- near-interface V_O at Si(001)/SiO2, interface model 3, 5.7 Å into the amorphous SiO2 from interface 1, total charge 0, reaction: Si-Si + H2O → Si-OH + H-Si: HISS + transition-state theory with a kT/h prefactor (remark: one path at one site in one model; not checked against measurements) lg(kf/s⁻¹), ZPE-corrected, at 125 °C -0.6, lg(kf/s⁻¹), ZPE-corrected, at 400 °C 5.2, zero-point-corrected log10 of the reverse reaction rate in s⁻¹ at 125 °C -30.0, zero-point-corrected log10 of the reverse reaction rate in s⁻¹ at 400 °C -12.2